BaAu2P4 (Fddd, #70), S_P center, under the most favorable growth conditions for the defect by r2SCAN with HSE06 band edges -> formation energy with Fermi level in mid gap 1.92 eV
weberite Ca2Sb2O7, Cl_O center, 8h position, fractional coordinates 0, 0.09, 0.27 by r2SCAN with HSE06 band edges (remark: further charges may be stable) -> unpaired electrons (charge +1) 0.00, unpaired electrons (charge 0) 1
In2AsSe (R-3m, #166), As and In on each other's sites, charge: 0 by DFT-r2SCAN -> energy to exchange two nearby atoms 1.84 eV
M'-LuTaO4 (P2/c, #13), Ti_Ta center by r2SCAN with HSE06 band edges -> unpaired electrons (charge +1) 0.00, unpaired electrons (charge 0) 1, unpaired electrons (charge -1) 0.00, unpaired electrons (charge -2) 1
Y2MgHfO6 (P2_1/c, #14), (010) surface, 2 O termination above YO, from the bulk band edges by DFT-HSE06 -> electron affinity 0.87 eV
Ba3Al2Sn2 (Immm), (011) surface, ending in Ba over Ba and Sn and, on the other side, ending in Ba over Sn by DFT-r2SCAN -> mean surface energy 0.75 J/m², mean tensile surface stress averaged over directions 0.4 N/m
B2 YbCd, (111) surface, a half layer of Cd termination above Yb by DFT-r2SCAN -> work function 3.00 eV
Ag2SiSe3 (P2_1/c, #14), V_Ag center, 4e (0.27, 0.54, 0.76), under optimal growth conditions for forming this defect by r2SCAN with HSE06 band edges -> formation energy with Fermi level in mid gap -0.03 eV
MoMn2P12 (C2/c, #15), (20-1) surface, P termination above P, P and P, from the bulk band edges by DFT-HSE06 -> ionization energy 5.81 eV
Pb3ZrTi2O9 (Cm, #8), Al_Ti center, 2a (0.31, 0, 0.82) by r2SCAN with HSE06 band edges -> zero phonon line (electron capture at charge 0) 3.02 eV, relaxation energy (electron capture at charge 0) 0.87 eV, mean phonon energy (electron capture at charge 0) 44 meV, lower bound on the Huang Rhys factor (electron capture at charge 0) 20.1, classical barrier to nonradiative capture (electron capture at charge 0) 1.32 eV, emission peak if radiative (electron capture at charge 0) 2.15 eV
Sr2NbN3 (C2/c), N vacancy, site 8f at 0.17 0.34 0.37, in the growth that favours it most by r2SCAN with HSE06 band edges (remark: further charges may be stable) -> formation energy with Fermi level in mid gap 0.21 eV
Y3FeGa3Ge2 (P-62m, #189), (0001) surface, Y3Fe termination above Ga3Ge2 by DFT-r2SCAN -> work function 3.63 eV
Sr2CaBi2 (P-3m1, #164), (10-11) surface, Sr termination above Bi by r2SCAN+rVV10 -> outer atoms move out from slab middle (Sr) -0.13 Å
T-YNbO4, V_Nb center by DFT-HSE06 -> transition level above valence band (-1/-2) 2.24 eV, transition level below conduction band (-1/-2) 3.22 eV
HfNi4P2 (P4_2/mnm, #136), dilute Mn solute by DFT-r2SCAN (remark: it replaces Hf; with a chemical potential of -2.46 eV for the replaced atom) -> heat of solution from its element -0.31 eV
Y4GeTe4 (C2/m, #12), Ge_Te center, 4i Wyckoff site with reduced coordinates (0.19, 0, 0.8) by r2SCAN+rVV10 with HSE06 band edges (remark: further charges may be stable) -> unpaired electrons (charge -1) 1
TmZn (Pm-3m, #221), (100) surface, Tm termination above Zn by DFT-r2SCAN -> work function 3.19 eV
Sc4C (P-3m1), (10-11) surface, ending in Sc over Sc and C by DFT-r2SCAN -> outer atoms move out from slab middle (Sc) -0.23 Å
triclinic CaGe2O5, (100) surface, O termination above Ca, from the bulk band edges by DFT-HSE06 -> ionization energy 8.56 eV
type-I clathrate Ba4Si23, dilute B_Si center by DFT-r2SCAN -> heat of solution at saturation 0.28 eV, change of volume -14.3 Å³ per solute atom
TiCrAs2 (P-3m1, #164), (01-11) surface, Cr termination above 2 As by DFT-r2SCAN -> work function 4.11 eV
Sn(O1−xTex)2 (x = 0.0625) (P4_2/mnm, #136), random alloy by DFT-r2SCAN (remark: The cell didn't keep the structure that is given, since its atoms moved up to 2.2 Å from their sites, so its values are those of a distorted form; The semilocal gap was 1.58 eV narrower at other k-points than at the end members' valleys, so the gap is too wide by about that) -> mean lengths of the given structures bonds (Sn–O) 2.13 Å, mean lengths of the given structures bonds (Sn–Te) 2.82 Å
CaSb2F8 (C2/m, #12), (001) surface, Sb termination above F, from the bulk band edges by DFT-HSE06 -> electron affinity 1.67 eV
Y2ScN3 (P-3m1), (10-10) surface, ending in YN over ScN by DFT-r2SCAN -> outer atoms move out from slab middle (Y) -0.15 Å, outer atoms move out from slab middle (N) -0.40 Å